Calculated properties

When the gas-phase ligand exchange Ni(acac)2 + Al(CH3)3 → Ni(acac)(CH3) + Al(acac)(CH3)2 (acac: acetylacetonate) is calculated with ωB97X-D3(BJ), the Al–C bond length (reacting bond, second reactant) is 1.96 Å, the Mayer bond order (MBO) of the reactive Al–C bond in the second reactant is 1.05 and the charge on the aluminum centre in the second reactant by Hirshfeld partitioning is 0.59 e. We ran r2SCAN meta-GGA on an O atom (bonded to 2 In and 2 Ga; 2.31 Å from the defect) at interstitial H (charge +1; as a hydroxyl; nearest metals Ga at 2.5 Å, In at 2.6 Å, Ga at 2.6 Å, In at 2.6 Å and Ga at 2.7 Å) in amorphous oxide of In and Ga in the atomic ratio 1:5 (remark: not checked against measurements; a learned potential made the glass; without the cell's charged background, about 0.2 eV higher per unit of positive charge; with the core hole its sign may differ) and found that its initial-state O 1s core-level shift (CLS) from the mean O binding energy in the defect-free film is -0.01 eV and its initial-state O 1s core-level binding energy shift relative to the same atom in the defect-free structure is -0.03 eV.